Calculated properties

Y<sub>2</sub>AuZn<sub>5</sub> (No. 11), substitutional Sn on the Zn site (6-fold site), on 1 of 20 sublattice sites by DFT-HSE06 => density of states within about 0.4 eV of the Fermi level 0.442 states/eV per atom
HfZrTi<sub>4</sub>N<sub>6</sub> (No. 156), neutral vacancy on the Zr sublattice, supercell of 48 atoms by DFT-HSE06 => density of states within about 0.4 eV of the Fermi level 0.302 states/eV per atom